Computed values

A (111) thin film of Sn (t ≈ 8 Å, outermost Sn atoms replaced with Sb) was studied in r²SCAN, where its workfunction equals 4.60 eV.

Within MACE-MPA-0 (machine-learned potential), the (10-10) face of wurtzite MgTe (space group P63mc) (8.0 Å thick film) is found to have an E_surf of 0.27 J m⁻².

The (100) face of α-cristobalite SiO2 (7.6 Å thick film) was studied in r²SCAN, where its electron affinity (EA) equals 1.79 eV. Experimentally, SiO2 (phase not stated) has an electron affinity of 0.9 eV.

The (100) face of ThPd2Si2 (space group I4/mmm) (10.4 Å thick film) was studied in GGA-PBEsol, where its density of states N(E) averaged over approximately EF ± 0.2 eV equals 0.692 states/eV per atom.

tetragonal CsO2 (space group I4/mmm) was studied in GGA-PBE, where its formation energy equals -0.95 eV atom⁻¹. As measured, it has a formation enthalpy of -68.3 kcal/mol (298 K).

Within GGA-PBEsol, Ga5P4Sb (space group Imm2) is found to have a calculated band gap of 0.47 eV.

A (0001) thin film of SrCd2P2 (~15 Å thick, indexed on the ordered crystal's axes) was studied in HSE06@PBE, where its calculated band gap equals 1.38 eV.

Within GGA-PBE, TiNb3C2N2 (space group P-6m2) is found to have a length of lattice vector a of 3.039 Å, a unit-cell edge length c of 10.73 Å, a crystallographic density Dx of 7.327 g/cc, an avg. NN distance rNN of 2.187 Å and a shortest interatomic distance of 2.164 Å.